Calculated properties

With mBEEF, we obtain for TaSn3S2Se6 (space group P3m1) (at 4.5 GPa) a mean density of states in a window of roughly ±0.4 eV centred on E$_F$ of 0.173 states/eV per atom. With LDA, we obtain for W2VSnS8 (space group P3m1) a mean density of states in a window of roughly ±0.4 eV centred on E$_F$ of 0.427 states/eV per atom, a spin polarisation of the electronic states near the Fermi level of 9.98 % and a maximum local spin moment of 0.704 μ_B. With PBEsol, we obtain for Pt$_{10}$CdIn (space group #65) a mean density of states in a window of roughly ±0.4 eV centred on E$_F$ of 0.857 states/eV per atom. Calculations on CaTiH$_5$ (space group #74) with LDA yield a mean density of states in a window of roughly ±0.4 eV centred on E$_F$ of 0.375 states/eV per atom and a maximum local spin moment of 0.000 μ_B. With r²SCAN, we obtain for FeIr$_2$ (space group #69) a mean density of states in a window of roughly ±0.4 eV centred on E$_F$ of 0.856 states/eV per atom and a maximum local spin moment of 3.010 μ_B. With OFR2, we obtain for WTa2Al8 (space group C2/m) (-2% uniaxial strain along [001]) a mean density of states in a window of roughly ±0.4 eV centred on E$_F$ of 0.379 states/eV per atom. With PBEsol, we obtain for FeCoSi (space group Pnma) (+2.4% biaxial strain in the (010) plane) a mean density of states in a window of roughly ±0.4 eV centred on E$_F$ of 1.123 states/eV per atom, a spin polarisation of the electronic states near the Fermi level of -33.86 %, a maximum local spin moment of 1.646 μ_B, an energy relative to the unstrained structure of 11.76 meV atom⁻¹ and an avg. in-plane stress (+ = tension) of 6.913 GPa. With r2SCAN-L, we obtain for In3S4 (space group Fd-3m) (+0.5% uniaxial strain along [001]) a mean density of states in a window of roughly ±0.4 eV centred on E$_F$ of 0.346 states/eV per atom.